First-principles data

(101) surface of α-cristobalite SiO₂ with 4.9 Q³ silanols/nm², loss peak (mostly the Si-O stretch of O bonded to Al and Si) in the infrared difference spectrum (after less before, reacting groups only, field normal to the surface, 20 cm-1 line width) of the step Al-O-H* + HfCl4 → Al-O-HfCl3* + HCl (earlier: AlMe3 monomer binds at O-H and loses Me as CH4, then H2O replaces the grafted group's Me with OH, releasing CH4 (twice)), 1.6 nm² cell / r2SCAN+rVV10 (remark: such values missed their lab check in r2SCAN+rVV10; the product may have lower forms) / harm. freq.: 1111 1/cm
Si(100)-(2×1), with one H on each dimer atom, band of the bend of CH bonded to two C (mixed with the C-C stretch of CH bonded to two C; the highest in wavenumber of 7 such; one mode per cell) at the reacting site after the step Si-H* + CoCp2 → Si-C5H5* + CoH(C5H5), 1.2 nm² cell / PBEsol (remark: the product may have lower forms) / harm. freq.: 1369 1/cm
hydroxylated (0001) surface of α-Al₂O₃ at a bridging OH coverage of 15.3 nm⁻², band of the symmetric C-H stretch of CH3 bonded to C (2 modes per cell) at the reacting site after the step Ru(dmbd)(CO)3 → Ru(dmbd)(CO)2* + CO (dmbd = 2,3-dimethylbutadiene), 1.4 nm² cell / rev-vdW-DF2 (remark: such values missed their lab check in r2SCAN+rVV10; the product may have lower forms) / harmonic freq. (intensity-weighted avg.): 2934 1/cm
hydroxylated m-HfO₂(1̄11) with 2.3 terminal and 2.3 bridging OH groups per nm², band of the C-H stretch of CH3 bonded to C (the lower in wavenumber of 2 such; one mode per cell) at the reacting site after the step O-H* + AlEt3 → O-AlEt2* + C2H6, 1.3 nm² cell / r2SCAN+rVV10 (remark: such values missed their lab check in r2SCAN+rVV10; the product may have lower forms) / harm. freq.: 2930 1/cm / ν_anh (Morse estimate): 2797 1/cm / harmonic wavenumber ν̃ of the deuterated analogue (D instead of H): 2121 1/cm
beta-Si3N4 in P63/m, P on Si's site next to interstitial O, charge 0, Cs symmetry, local vibrational mode: the 2nd highest of 3, mostly of atoms other than the defect's P and O, in a phonon gap / PBEsol at r2SCAN's lattice (remark: its lab check passed, but had no case like this) / harm. freq.: 827 1/cm
cubic boron arsenide, pair made of the B vacancy and C at the As position, charge -1, C3v symmetry, local vibrational mode: the 2nd highest of 5, mostly of atoms other than the defect's C, 2-fold degenerate, in a phonon gap / RPBE at r2SCAN's lattice (remark: its lab check passed, but had no case like this; the ground state's spin is unsure; another spin is lower in r2SCAN) / harmonic wavenumber for a supercell of 64 lattice sites with single-k-point sampling: 552 1/cm
gallium nitride, pair made of a N interstitial and B at the Ga position, charge +3, Cs symmetry, local vibrational mode: the highest of 13, shared by the defect's N and B / HSE06 at r2SCAN's lattice / harm. freq.: 1371 1/cm